r²SCAN+rVV10 predicts that the Pm-3m Ba3SnO(111)/P63/mmc InSe(0001) interface has a shortest interatomic distance across the interface of 2.59 Å and an interface dipole potential step ΔV of -2.24 eV. r²SCAN+rVV10 gives the Pm-3m TbZn(110)/P-3m1 CaZn2P2(0001) interface a shortest interatomic distance across the interface of 2.50 Å and an interface dipole potential step ΔV of -0.63 eV. r²SCAN+rVV10 gives the Pm-3m TmTl(110)/Ia-3 La2O3(110) interface a shortest interatomic distance across the interface of 2.06 Å and an interface dipole potential step ΔV of 2.97 eV. r²SCAN+rVV10 gives the Pm-3m Cu3Au(110)/Pm-3m K3AuO(110) interface a shortest interatomic distance across the interface of 1.81 Å and an interface dipole potential step ΔV of 3.42 eV.